Computed values

With LDA, we obtain for MnCo2Ge in Fm-3m (+3% biaxial strain in the (001) plane, other dimensions held) an orbital moment m_orb of the most strongly magnetic element of 0.019 Bohr magnetons, a strain energy of 30.13 meV atom⁻¹ and a half-trace of the in-plane stress tensor (compression negative) of 13.63 GPa. Calculations on TiOsFeAl in F-43m (+1.2% biaxial strain in the (001) plane) with LDA yield an orbital moment m_orb of the most strongly magnetic element of 0.058 Bohr magnetons, a strain energy of 3.980 meV atom⁻¹ and a half-trace of the in-plane stress tensor (compression negative) of 4.200 GPa. Calculations on Co2PtNi in P4/mmm, #123 with PBEsol yield an orbital moment m_orb of the most strongly magnetic element of 0.090 Bohr magnetons. With PBEsol, we obtain for CoAg in P3m1 (on the lattice of CoCu) an orbital moment m_orb of the most strongly magnetic element of 0.063 Bohr magnetons.